Computed values

According to r2SCAN+rVV10, the ligand transfer F* + CH3COOH → CH3COO* + HF, which hands CH3COO to a top Zr atom (originally bonded to 6 F) on β-ZrF<sub>4</sub>(100) surface (cell area 1.54 nm²) (remark: the product has a lower form) has a length of the new O-Zr bond in the product of 2.05 Å.